Simulation summary

According to r2SCAN on HSE06 geometries, a calcium-for-aluminum substitution next to an interstitial hydrogen atom (Ca$_\text{Al}$–H$_\text{i}$) in aluminum nitride (AlN) (charge +1, spin 1/2, about C1 symmetry, nucleus: N with 3 Al at 1.90 to 1.94 Å and 1 Ca at 2.24 Å, with the most spin) has a ¹⁴N quadrupole coupling constant e²qQ/h of 4.76 MHz and a Voronoi atomic spin population ρ of 0.698 electrons.